Computed values

crystal  symmetry  functional  result
K2CuFeF6  Fm-3m, No. 225  DFT-r2SCAN  magnetization μ_0M (r2SCAN) 0.00 T
Ta2FeB2  P4/mbm, No. 127  DFT-r2SCAN  magnetization μ_0M (r2SCAN) 0.00 T
K2AuCrF6  I4/mmm, No. 139  DFT-r2SCAN  magnetization μ_0M (r2SCAN) 0.00 T
KMnWF6  R3, No. 146  DFT-r2SCAN  magnetization μ_0M (r2SCAN) 0.16 T
LuCo2  I41/amd, No. 141  DFT-r2SCAN  magnetization μ_0M (r2SCAN) 0.61 T
FeBr2F  P42/mmc, No. 131  DFT-r2SCAN  magnetization μ_0M (r2SCAN) 0.00 T
BaMnPb  P4/nmm  DFT-r2SCAN  magnetization μ_0M (r2SCAN) 0.00 T
Sr2MnBi2  P-6m2, No. 187  DFT-r2SCAN  magnetization μ_0M (r2SCAN) 0.00 T
Tl3FeF6  Fm-3m  DFT-r2SCAN  magnetization μ_0M (r2SCAN) 0.00 T
Rb2KFeF6  Fm-3m  DFT-r2SCAN  magnetization μ_0M (r2SCAN) 0.33 T
MnOsF7  P3m1, No. 156  DFT-r2SCAN  magnetization μ_0M (r2SCAN) 0.16 T
Heusler Ir2MnGa  -  DFT-r2SCAN  magnetization μ_0M (r2SCAN) 0.00 T
Cu3Au-type Mn3Rh  -  DFT-r2SCAN  magnetization μ_0M (r2SCAN) 0.80 T; magnetocrystalline anisotropy field from self-consistent r2SCAN calculations 4.7 T; upper bound on the magnetic energy product calculated self-consistently with r²SCAN 128 kJ/m³; self-consistent magnetic hardness factor κ at the r2SCAN level 1.71
KCrCl2  I4/mcm, No. 140  DFT-r2SCAN  magnetization μ_0M (r2SCAN) 0.00 T
BaMnF4  Cmc21, No. 36  DFT-r2SCAN  magnetization μ_0M (r2SCAN) 0.00 T
Cu2TcBr6  R-3  DFT-r2SCAN  magnetization μ_0M (r2SCAN) 0.00 T
LuMnGe  P4/nmm, No. 129  DFT-r2SCAN  magnetization μ_0M (r2SCAN) 0.00 T
Ir2MnAl  Cmcm, No. 63  DFT-r2SCAN  magnetization μ_0M (r2SCAN) 0.00 T
KCoFe3O7  P3, No. 143  DFT-r2SCAN  magnetization μ_0M (r2SCAN) 0.00 T
RbBiFe2O5  P4/mmm  DFT-r2SCAN  magnetization μ_0M (r2SCAN) 0.00 T
Rb2FeF5  P4/mmm, No. 123  DFT-r2SCAN  magnetization μ_0M (r2SCAN) 0.00 T
FeIr3  Pm-3m, No. 221  DFT-r2SCAN  magnetization μ_0M (r2SCAN) 0.00 T
Ba3MnSe5  P63/m, No. 176  DFT-r2SCAN  magnetization μ_0M (r2SCAN) 0.00 T
MnI2·4H2O  P4/m, No. 83  DFT-r2SCAN  magnetization μ_0M (r2SCAN) 0.00 T
Cs2TlCrF6  Fm-3m  DFT-r2SCAN  magnetization μ_0M (r2SCAN) 0.00 T
CuCrCl4  P4/mmm, No. 123  DFT-r2SCAN  magnetization μ_0M (r2SCAN) 0.00 T
Ca3FeIrO6  R-3c, No. 167  DFT-r2SCAN  magnetization μ_0M (r2SCAN) 0.00 T
Tl3CrF6  Fm-3m, No. 225  DFT-r2SCAN  magnetization μ_0M (r2SCAN) 0.00 T
MnRuIrGa  F-43m, No. 216  DFT-r2SCAN  magnetization μ_0M (r2SCAN) 0.00 T
RbCr2AsSe2  P-6m2, No. 187  DFT-r2SCAN  magnetization μ_0M (r2SCAN) 0.00 T
KFeF4  P-6m2, No. 187  DFT-r2SCAN  magnetization μ_0M (r2SCAN) 0.00 T
K2AgCrCl6  P-3m1, No. 164  DFT-r2SCAN  magnetization μ_0M (r2SCAN) 0.00 T